Simulation summary

Compound; Symmetry; System; Functional; Remark; Result
quartz (SiO2); P3221; silicon-site carbon adjacent to an oxygen vacancy (C_{Si}–V_{O}), total spin moment of 1 μB in the +1 charge state and 0 μB in the 0 charge state, with a metastable structure in the 0 charge state; r2SCAN meta-GGA; "one charge is never the lowest (negative U); this method missed its lab check"; "transition level above valence band (+1/0) 2.57 eV; transition level below conduction band (+1/0) 4.04 eV"
OH-terminated α-Al2O3(0001) with terminal and bridging OH densities of 5.1 and 5.1 nm⁻², respectively; -; "N atom (in NH4, which has no bond to the surface; bonded to 4 H; donating 5 H bonds to O) of reacted NH3 (turned into NH4 (with H from the slab, with no bond to the surface)), adsorbed at a surface density of 0.73 × 10¹⁴ per cm²"; r²SCAN on r²SCAN+rVV10 geometries; other products may be lower; "Bader charge of N (ground state) -1.35 e; Bader charge of N (with the core hole, counting its charge) -1.42 e; adsorbate's gain of Bader electrons with the core hole (which overstates the charge transfer) 0.22"
bare Ir(111); -; "C atom (bonded to O and 2 C, and to Ir of the surface; C-O 1.40 Å, C-C 1.44 to 1.50 Å, C-surface Ir 2.19 Å) of intact adsorbed Ir(acac)3, coverage 0.63 per nm²"; r²SCAN ΔSCF on r²SCAN+rVV10 geometries; its lab check passed, but had no case like this; core-level C 1s binding energy (from the Fermi level, calibrated to one measured line) 285.72 eV
monoclinic HfO2; -; hafnium-site yttrium adjacent to a lithium interstitial defect (Y_{Hf}–Li_{i}), charge -1, spin 1/2, about C1 symmetry, nucleus: Hf with 7 O at 2.05 to 2.26 Å, 5.62 Å from the atom with the most spin; r²SCAN on HSE06 geometries; this charge is never the stable one; net spin on the atom (in its Voronoi cell) 0.013 electrons
WC; P-6m2; WC-type structure, in shear on (0001) along [2-1-10], other stresses relaxed; r2SCAN meta-GGA; past the first instability in r2SCAN; "lowest phonon frequency (over a small supercell's wavevectors without the translations, negative if imaginary, at 17.5% shear strain) 2.14 THz; lowest phonon frequency (over a small supercell's wavevectors without the translations, negative if imaginary, at 21% shear strain) -3.65 THz"
pristine Mo(110); -; "band of the antisymmetric deformation of CH3 bonded to C (the lower in wavenumber of 2 such; one mode per cell) at the reacting site after the step ZnEt2 → ZnEt* + Et*, in-plane cell area of 1.1 nm²"; r²SCAN+rVV10; "not checked against measurements; the product may have lower forms"; infrared intensity (per cell, field normal to the surface) 0.0 km/mol
Ru(0001), with a full layer of H in fcc hollows; -; "C atom (in a molecule with no bond to the surface; bonded to 2 C and S) of intact adsorbed PhSH, coverage 0.99 per nm²"; r²SCAN ΔSCF on r²SCAN+rVV10 geometries; "not checked against measurements; a charge-transfer final state, so the main line may lie higher"; "core-level C 1s binding-energy shift (relative to C bonded to 2 C and S in gaseous PhSH, after adding the adsorbate-free surface's work function) -1.07 eV; final-state (screening) part of the C 1s shift (relative to C bonded to 2 C and S in gaseous PhSH, after adding the adsorbate-free surface's work function) -1.71 eV"
hexagonal GeO2; -; germanium-site hafnium (Hf_{Ge}), charge +1, spin 1/2, about C1 symmetry, nucleus: Ge with 4 O at 1.72 to 1.74 Å, 4.33 Å from the atom with the most spin; DD-PBE0 on HSE06 geometries; the sign means little, as η is near 1; quadrupole coupling eQVzz/h of ⁷³Ge -11.0 MHz
amorphous In-Ga-Zn-O (In:Ga:Zn = 3:2:1); -; "O atom (neighbours Zn at 1.86 Å (which has 4 O), In at 2.07 Å (5 O), In at 2.09 Å (5 O); 1.98 Å from the defect) at an O vacancy (charge +2; the missing O was bonded to 2 In, 1 Ga and 1 Zn; nearest metals In at 2.5 Å, Zn at 2.5 Å, In at 2.6 Å, Ga at 3.1 Å and Ga at 3.1 Å)"; r²SCAN with a full core hole; "such values missed their lab check; a learned potential made the glass"; "shift of the onset of the O K-edge absorption (relative to the same atom without the defect) -0.26 eV; shift of the centroid of the O K-edge absorption (relative to the same atom without the defect) 0.05 eV"
ZB InP; -; indium-site arsenic (As_{In}), total magnetization (μB): 1 for q = +1, 0 for q = 0; DD-r²SCAN; -; "mass-weighted displacement ΔQ between the charge states (+1/0) 1.67 amu^½ Å; largest displacement of an atom between the charge states (+1/0) 0.08 Å"
ordered Hf0.5Zr0.5O2; Pc; oxygen-site carbon adjacent to hafnium-site titanium (C_{O}–Ti_{Hf}), polar orthorhombic phase, Hf and Zr in alternate (001) planes, charge +1, spin 1/2, on the O site with 2 Hf and 1 Zr at a mean 2.11 Å, about C1 symmetry, nucleus: C with 1 O at 1.38 Å, 1 Ti at 2.02 Å, 1 Hf at 2.29 Å and 2 Zr at 2.59 to 2.94 Å, part of the defect and with the most spin; DD-PBE0 on HSE06 geometries; this charge is never the stable one; "isotropic ¹³C hyperfine coupling a 36.3 MHz; axial ¹³C hyperfine coupling b (A∥ = a + 2b) 53.6 MHz; net spin on the atom (in its Voronoi cell) 0.601 electrons"
β-Si3N4(0001) with 6.0 NH2/nm² and 6.0 NH/nm²; -; "band of the rock of CH3 bonded to C (the 2nd highest in wavenumber of 4 such; 4 modes per cell) at the reacting site after the step N-H* + Mo(NtBu)2(NMe2)2 → N-Mo(NtBu)2(NMe2)* + HNMe2, in-plane cell area of 1.5 nm²"; DFT (PBEsol); "such values missed their lab check in r2SCAN+rVV10; the product may have lower forms"; harmonic wavenumber (intensity-weighted mean) 997 cm-1
first transition state in the aqueous cleavage of the Ti-N bond of TiF3-NHTi(OH)3 (a cluster model of the oxidised surface of a nitride of Ti) by HF with H3O⁺; -; "3 further explicit waters, etchant at 1 mol/L, its parts already together, a path on which the metal first binds the new group; at this point: Ti-F forms"; B3LYP-D4/C-PCM; -; "Ti-N distance (bond to the leaving group) 2.140 Å; magnitude of the imaginary frequency 82 cm-1; Ti-F distance (forming bond) 2.945 Å; angle between the forming bond and the bond to the leaving group 94 degrees"
amorphous Ga-Zn-O with Ga:Zn = 2:1; -; "H atom (neighbours Ga at 1.64 Å (which has 3 O), Zn at 1.82 Å (3 O); nearest O at 2.72 and 2.81 Å) at interstitial H (charge -1; as H on metal; nearest metals Ga at 1.6 Å, Zn at 1.8 Å, Zn at 3.0 Å, Ga at 3.4 Å and Ga at 3.4 Å)"; LAK on r²SCAN geometries; "such values missed their lab check, which had only other elements; a learned potential made the glass; usually not the lowest form at this charge"; "quadrupole coupling C_Q of ²H 0.073 MHz; field-gradient asymmetry η 0.19"
O vacancy with 2 N in place of 2 O beside it near the interface of amorphous SiO2 on β-Ga2O3(-201); -; 1.0 Å into β-Ga2O3 from interface 1; HSE06 hybrid DFT; "one site in one model; involves a charge at which two N have bonded as N2 or its anion; includes a wider rearrangement of the stack; not checked against measurements"; passivation reaction energy (negative if exothermic) exchanging atoms with N2 molecules and O2 molecules (Fermi level at mid-gap of β-Ga2O3) 6.16 eV
the transition state of the gas-phase protolysis Mo((CH3)3CN)2Cl2 + HCOOH → Mo((CH3)3CN)2(HCOO)Cl + HCl; -; singlet path; ωB97X-D3(BJ); -; "H-Cl distance (forming bond) 1.36 Å; H-Cl Mayer bond order (forming bond) 0.78"